Calculated properties

1. (100) MoTa2 surface [C2/m, no. 12], 12.0 Å slab: HSEsol theoretical energy gap 0.00 eV
2. MgTaPd6 [P4/mmm]: r2SCAN meta-GGA electronic density of states near the Fermi level (within about 0.4 eV) 0.488 states/eV per atom
3. MnTiV2 [Immm, no. 71]: r2SCAN meta-GGA electronic density of states near the Fermi level (within about 0.2 eV) 0.997 states/eV per atom, mean magnitude of the group velocity on the Fermi surface 2.942 10⁵ m/s
4. (10-11) Se3Ti2 surface [R-3c, no. 167], 7.8 Å slab: HSEsol E_vac − E_VBM 5.10 eV
5. InMgNiPd [F-43m, no. 216], Cu on the Pd site (CuPd), with 25% copper: v2-sregTM electronic density of states near the Fermi level (within about 0.4 eV) 0.482 states/eV per atom
6. Co3Ni [I4/mmm, no. 139], Ga on the Co site (GaCo) (site 2 of 2), substitution level 1/24: GGA-PBEsol electronic density of states near the Fermi level (within about 0.4 eV) 1.072 states/eV per atom, spin polarization P close to the Fermi level -62.01 %, total spin magnetic moment of the cell 41.53 μ_B, largest on-site spin moment 1.695 μ_B
7. GeMo2Si9W3 [Fmm2, no. 42], neutral W vacancy (VW) (next to 10 Si), 45-atom simulation cell: HSE12s electronic density of states near the Fermi level (within about 0.4 eV) 0.087 states/eV per atom
8. (010) Ag2BrCl surface [Fmm2, no. 42], 11.8 Å slab: r2SCAN meta-GGA electron affinity 4.26 eV
9. sodium disulfide [I4/mmm, no. 139]: HSE06 hybrid DFT average electron effective mass 0.54 mₑ
10. Ba2S3SeTe2 [Amm2, no. 38]: r2SCAN meta-GGA electronic density of states near the Fermi level (within about 0.4 eV) 0.177 states/eV per atom, energy of mixing ΔE_mix (reference states: BaTeSe2 and BaTeS2, both in space group P4mm) 6.163 meV atom⁻¹
11. Ag2Te3Mo3O16 [C2], neutral O vacancy (site 4 of 8), 24-atom cell: r2SCAN meta-GGA average displacement of first-nearest-neighbor atoms away from the defect site -0.313 angstrom, maximum displacement of a host atom from its unrelaxed position 0.937 angstrom
12. Cd5SSe4 [I4/m]: r2SCAN meta-GGA a 8.925 angstrom, unit-cell parameter c 5.650 angstrom, density ρ 6.715 g/cc, avg. NN distance r_NN 2.779 angstrom, Se–neighbour distance averaged over the 6 closest atoms 2.838 angstrom